Computed values

Crystal  System  Method  Remark  Infrared intensity (per cell, field normal to the surface) [km/mol]
H-terminated Si(001)-(2×1)  band of the bend of SiH bonded to three Si (2 modes per cell) at the reacting site before the step BH3(g) + H* → BH2* + H2(g) (at a surface Ge atom next to Si), 2.4 nm² cell  r²SCAN+rVV10  not checked against measurements; this method's intensities are noisy on Si and Ge, and weak ones by twofold or more  0.2
α-cristobalite SiO2(101) slab bearing 4.9 single silanols (≡Si-OH) per square nanometer of surface  band of the Si-O stretch of OH bonded to Si (mixed with the bend of OH bonded to Si; motion of the slab's own bonds; 4 modes per cell) at the reacting site before the step O-H* + Si(nPr)(OMe)3 → O-Si(nPr)(OMe)2* + MeOH, 1.6 nm² cell  PBEsol  not checked against measurements  270
a-Al2O3 terminated by OH at an areal density of 7.2 nm⁻²  band of the umbrella of CH3 bonded to Si (3 modes per cell) at the reacting site after the step O-H* + SiMe3(NMe2) → O-SiMe3* + HNMe2, 1.1 nm² cell  rev-vdW-DF2  not checked against measurements; one small patch, and a learned potential made the glass; the product may have lower forms  31
(0001)-oriented β-Si3N4 with 6.0 NH2 and 6.0 NH surface species per nm²  band of the scissor of NH2 bonded to two Si (one mode per cell) at the reacting site before the step N-MoF5* + NH3 → N-MoF4(NH2)* + HF (earlier: MoF6 binds at N-H and loses F as HF; one surface proton had also moved), 1.5 nm² cell  rev-vdW-DF2  not checked against measurements  16